At the r²SCAN+rVV10 level, a neutral Al-on-Ta antisite (Al(Ta)) in TaIrCoAl (P4mm, No. 99) (32 atoms/cell) shows a N(E) within ~0.4 eV of E_F of 0.581 states/eV per atom.
At the r2SCAN meta-GGA level, the (100) surface of NaCuF3 (Pnma) (8.3 Å film) shows a CBM depth below vacuum of 5.61 eV.